Simulation summary

DFT (PBEsol) predicts that Cr_Ni⁰ (site 3 of 4) in tetragonal CrNi₉Cu₂ intermetallic [P4/mmm] (48-atom supercell, elemental reference states) has a defect formation energy of 0.35 eV.
SevenNet-l3i5+D3(BJ) (machine-learned potential) predicts that Va_Sr⁰ in Ruddlesden-Popper SrGd₂Al₂O₇ (48-atom supercell, elemental reference states) has a defect formation energy of 8.57 eV.
PBEsol+D3 gives the (101̄1) surface of trigonal magnesium beryllium nitride (MgBe₂N₂) [P3̄m1] (6.8 Å slab) a calculated Eg^dir of 3.157 eV.
r²SCAN+SOC gives the (11-20) surface of PbSnSe2 [R-3m] (6.4 Å film) (remark: doubtful: it includes the strain energy of another functional's geometry) a surface energy γ of 0.46 J/m2.
PBEsol+DMFT predicts that a neutral Nb-on-Na antisite in Na3NbSe4 [I-43m] (32-atom cell) has a largest screened d-shell local moment in the paramagnetic phase of 1.516 μ_B and a maximum instantaneous local moment of a d shell of 2.114 μ_B.
When bulk Sr2Ta2O7 (Cmcm) is measured, the band gap is 4.5 eV. HSE12s+SOC predicts that monoclinic strontium pyrotantalate (1 1 0) [C2/m] (16.7 Å slab) has a calculated band-gap energy of 5.71 eV.
DFT (PBEsol) gives Pd_Mg⁰ in cubic MgZrPdCu intermetallic [F4̄3m] (32-atom supercell, elemental reference states) a defect formation energy of 0.04 eV.
r2SCAN meta-GGA predicts that monoclinic Ni₂Pd₂Au₃In₂ intermetallic [Cm] has a transverse wave speed cT in a polycrystalline solid of 1.564 km/s and a θD from the mean sound velocity of 209.7 K.